HSE06 on r²SCAN geometries run on glassy Ga2O3, O atom (bonded to 3 Ga; 2.86 Å from the defect) at an O vacancy (charge 0; the missing O was bonded to 3 Ga; nearest metals Ga at 1.4 Å, Ga at 1.5 Å, Ga at 2.8 Å, Ga at 3.2 Å and Ga at 3.3 Å) (remark: such values missed their lab check; a learned potential made the glass) finished: C_Q(¹⁷O) = 5.01 MHz
HSE06 on r²SCAN geometries run on amorphous In-Ga-Zn oxide (In:Ga:Zn = 2:3:1), O atom (bonded to 2 Ga and 1 Zn; to 3 Ga without the defect; 2.34 Å from the defect) at an O vacancy (charge +2; the missing O was bonded to 2 In, 1 Ga and 1 Zn; nearest metals In at 2.0 Å, Zn at 2.0 Å, In at 2.4 Å, Ga at 2.6 Å and Ga at 3.6 Å) (remark: such values missed their lab check; a learned potential made the glass) finished: C_Q(¹⁷O) = 4.10 MHz
HSE06 on r²SCAN geometries run on amorphous In-Ga-O with In:Ga = 1:2, O atom (bonded to 1 In and 3 Ga; 3.22 Å from the defect) at interstitial H (charge -1; as H on metal; nearest metals Ga at 1.6 Å, Ga at 2.0 Å, Ga at 2.9 Å, Ga at 3.0 Å and In at 3.1 Å) (remark: such values missed their lab check; a learned potential made the glass; usually not the lowest form at this charge; the sign means little, as η is near 1) finished: C_Q(¹⁷O) = 3.38 MHz
r²SCAN with semicore states run on amorphous oxide with a metal composition of In:Ga:Zn = 1:1:2, O atom (bonded to 1 Ga and 3 Zn at 1.86 to 2.00 Å), undefected host, quenched structure no. 7 (remark: such values missed their lab check; a learned potential made the glass) finished: C_Q(¹⁷O) = 1.65 MHz
r2SCAN run on amorphous Ga-Zn oxide (Ga:Zn = 1:2), O atom (bonded to 4 Zn; 3.34 Å from the defect) at interstitial H (charge -1; as a hydroxyl; nearest metals Zn at 2.4 Å, Zn at 2.4 Å, Zn at 2.4 Å, Zn at 2.7 Å and Ga at 2.9 Å) (remark: such values missed their lab check; a learned potential made the glass; it may ionize in a larger cell; metals trap two of the electrons, and in HSE06 such forms are almost never as stable as charge +1; includes a lasting rearrangement of the glass) finished: C_Q(¹⁷O) = -1.20 MHz, asymmetry parameter η of the electric field gradient tensor = 0.83
LAK on r²SCAN geometries run on amorphous Ga-Zn oxide (Ga:Zn = 1:1), O atom (bonded to 1 Ga and 2 Zn; 3.33 Å from the defect) at an O vacancy holding two H (charge 0; as two H on metals; the missing O was bonded to 2 Ga and 1 Zn; nearest metals Ga at 1.8 Å, Ga at 1.9 Å, Zn at 2.4 Å, Zn at 2.6 Å and Ga at 3.4 Å) (remark: such values missed their lab check; a learned potential made the glass; includes a lasting rearrangement of the glass) finished: C_Q(¹⁷O) = 4.63 MHz
LAK on r²SCAN geometries run on amorphous In-Ga-Zn oxide (In:Ga:Zn = 3:2:1), O atom (bonded to 2 In and 2 Ga; to 2 In and 1 Ga without the defect; 3.25 Å from the defect) at an O vacancy holding one H (charge -1; as H on metal; the missing O was bonded to 2 In and 1 Ga; nearest metals Ga at 1.7 Å, In at 1.8 Å, In at 2.2 Å, Ga at 3.1 Å and Ga at 3.4 Å) (remark: such values missed their lab check; a learned potential made the glass; it may ionize in a larger cell; metals trap two of the electrons, and in HSE06 such forms are almost never as stable as charge +1) finished: C_Q(¹⁷O) = -2.29 MHz
HSE06 on r²SCAN geometries run on amorphous In-Ga-O with In:Ga = 1:5, O atom (bonded to 1 In and 2 Ga; to 2 Ga without the defect; 3.53 Å from the defect) at an O vacancy (charge +2; the missing O was bonded to 1 In and 2 Ga; nearest metals Ga at 2.5 Å, In at 2.7 Å, In at 3.4 Å, Ga at 3.6 Å and Ga at 3.7 Å) (remark: such values missed their lab check; a learned potential made the glass; includes a lasting rearrangement of the glass) finished: C_Q(¹⁷O) = 5.33 MHz
r2SCAN run on amorphous oxide with a metal composition of In:Ga:Zn = 1:3:6, O atom (bonded to 1 Ga and 2 Zn; to 1 Ga and 3 Zn without the defect; 3.21 Å from the defect) at interstitial H (charge -1; as H on metal; nearest metals Zn at 1.6 Å, Zn at 1.8 Å, Ga at 2.5 Å, Zn at 3.1 Å and Zn at 3.3 Å) (remark: such values missed their lab check; a learned potential made the glass; usually not the lowest form at this charge) finished: C_Q(¹⁷O) = 3.20 MHz, asymmetry parameter η of the electric field gradient tensor = 0.70
r²SCAN with semicore states run on amorphous In-Zn-O with In:Zn = 1:2, O atom (bonded to 2 In and 2 Zn at 1.99 to 2.21 Å), undefected host, quenched structure no. 5 (remark: such values missed their lab check; a learned potential made the glass) finished: C_Q(¹⁷O) = 2.86 MHz
r2SCAN run on amorphous In-Ga oxide (In:Ga = 3:1), O atom (bonded to 3 In and 1 Ga; 3.94 Å from the defect) at interstitial H (charge +1; as a hydroxyl; nearest metals Ga at 2.5 Å, In at 2.5 Å, Ga at 2.7 Å, In at 2.7 Å and Ga at 3.0 Å) (remark: such values missed their lab check; a learned potential made the glass; includes a lasting rearrangement of the glass) finished: C_Q(¹⁷O) = 2.39 MHz, asymmetry parameter η of the electric field gradient tensor = 0.79
LAK on r²SCAN geometries run on amorphous Ga-Zn oxide (Ga:Zn = 2:1), O atom (bonded to 1 Ga and 2 Zn; 2.74 Å from the defect) at an O vacancy with one H 4.1 Å away (charge -1; as H on metal; the missing O was bonded to 2 Ga and 1 Zn; the metals nearest to the vacant site are Zn at 1.3 Å, Ga at 1.4 Å, Ga at 2.5 Å, Ga at 3.3 Å and Ga at 3.7 Å) (remark: such values missed their lab check; a learned potential made the glass; metals trap two of the electrons; includes a lasting rearrangement of the glass) finished: C_Q(¹⁷O) = 4.71 MHz
LAK on r²SCAN geometries run on amorphous oxide with a metal composition of In:Ga:Zn = 4:1:1, O atom (bonded to 3 In at 2.04 to 2.13 Å), undefected host, quenched structure no. 7 (remark: such values missed their lab check; a learned potential made the glass) finished: C_Q(¹⁷O) = 4.57 MHz
LAK on r²SCAN geometries run on amorphous Ga-Zn-O with Ga:Zn = 5:1, O atom (bonded to 3 Ga at 1.86 to 1.93 Å), undefected host, quenched structure no. 6 (remark: such values missed their lab check; a learned potential made the glass) finished: C_Q(¹⁷O) = 5.88 MHz
HSE06 on r²SCAN geometries run on amorphous In-Ga oxide (In:Ga = 1:1), O atom (bonded to 2 In and 1 Ga; to 2 In and 2 Ga without the defect; 3.01 Å from the defect) at interstitial H (charge +1; as a hydroxyl; nearest metals In at 2.5 Å, Ga at 2.7 Å, In at 2.7 Å, In at 2.8 Å and Ga at 2.9 Å) (remark: such values missed their lab check; a learned potential made the glass) finished: C_Q(¹⁷O) = 3.06 MHz
r2SCAN run on amorphous InGaZnO4 (cooled at 3 K/ps), O atom (bonded to 1 In, 1 Ga and 2 Zn; 3.24 Å from the defect) at an O vacancy (charge +2; the missing O was bonded to 2 In and 1 Ga; nearest metals Ga at 2.3 Å, In at 2.5 Å, Zn at 2.6 Å, In at 2.9 Å and Zn at 3.2 Å) (remark: such values missed their lab check; a learned potential made the glass; includes a lasting rearrangement of the glass) finished: C_Q(¹⁷O) = -2.82 MHz, asymmetry parameter η of the electric field gradient tensor = 0.40
r2SCAN run on amorphous oxide with a metal composition of In:Ga:Zn = 1:4:1, O atom (bonded to 1 In and 2 Ga; 3.18 Å from the defect) at interstitial H (charge +1; as a hydroxyl; nearest metals Ga at 2.5 Å, Ga at 2.6 Å, Ga at 2.6 Å, Ga at 3.1 Å and Ga at 3.2 Å) (remark: such values missed their lab check; a learned potential made the glass) finished: C_Q(¹⁷O) = 4.17 MHz, asymmetry parameter η of the electric field gradient tensor = 0.66
r2SCAN run on amorphous oxide with a metal composition of In:Ga:Zn = 3:1:1, O atom (bonded to 3 In and 1 Zn; 3.09 Å from the defect) at an O vacancy holding one H (charge +1; as H on metal; the missing O was bonded to 2 In and 2 Zn; nearest metals Zn at 1.9 Å, Zn at 1.9 Å, In at 2.1 Å, In at 2.5 Å and Zn at 3.7 Å) (remark: such values missed their lab check; a learned potential made the glass) finished: C_Q(¹⁷O) = -1.54 MHz, asymmetry parameter η of the electric field gradient tensor = 0.77
r2SCAN run on amorphous In-Ga-Zn oxide (In:Ga:Zn = 1:1:4), O atom (bonded to 1 In and 3 Zn; 3.05 Å from the defect) at an O vacancy holding two H (charge +2; as one H on metal and a hydroxyl; the missing O was bonded to 1 In, 1 Ga and 2 Zn; nearest metals Ga at 1.9 Å, Zn at 2.0 Å, In at 2.6 Å, Ga at 3.3 Å and Zn at 3.5 Å) (remark: such values missed their lab check; a learned potential made the glass; the structure isn't a minimum in HSE06) finished: C_Q(¹⁷O) = 3.02 MHz, asymmetry parameter η of the electric field gradient tensor = 0.58
r2SCAN run on amorphous In-Zn-O with In:Zn = 1:1, O atom (bonded to 2 In and 2 Zn; 3.74 Å from the defect) at interstitial H (charge +1; as a hydroxyl; nearest metals Zn at 2.5 Å, Zn at 2.5 Å, Zn at 2.5 Å, In at 2.7 Å and In at 2.8 Å) (remark: such values missed their lab check; a learned potential made the glass; includes a lasting rearrangement of the glass; the sign means little, as η is near 1) finished: C_Q(¹⁷O) = 2.99 MHz, asymmetry parameter η of the electric field gradient tensor = 0.96
r2SCAN run on amorphous In-Zn-O with In:Zn = 2:1, O atom (bonded to 2 In and 1 Zn; 3.08 Å from the defect) at an O vacancy holding two H (charge 0; as two H on metals; the missing O was bonded to 4 In; nearest metals In at 1.7 Å, In at 2.4 Å, In at 2.4 Å, In at 2.8 Å and Zn at 3.7 Å) (remark: such values missed their lab check; a learned potential made the glass; includes a lasting rearrangement of the glass) finished: C_Q(¹⁷O) = 4.52 MHz, asymmetry parameter η of the electric field gradient tensor = 0.53
LAK on r²SCAN geometries run on amorphous In-Ga-O with In:Ga = 2:1, O atom (bonded to 3 In and 1 Ga; 2.90 Å from the defect) at interstitial H (charge -1; as a hydroxyl; nearest metals In at 2.6 Å, In at 2.8 Å, In at 2.8 Å, In at 2.8 Å and Ga at 2.8 Å) (remark: such values missed their lab check; a learned potential made the glass; metals trap two of the electrons, and in HSE06 such forms are almost never as stable as charge +1; includes a lasting rearrangement of the glass) finished: C_Q(¹⁷O) = 2.18 MHz
HSE06 on r²SCAN geometries run on amorphous In-Zn oxide (In:Zn = 1:3), O atom (bonded to 4 Zn; 3.05 Å from the defect) at an O vacancy holding one H (charge +1; as H on metal; the missing O was bonded to 1 In and 3 Zn; nearest metals In at 1.8 Å, Zn at 2.1 Å, Zn at 2.2 Å, Zn at 2.2 Å and In at 3.3 Å) (remark: such values missed their lab check; a learned potential made the glass) finished: C_Q(¹⁷O) = 2.17 MHz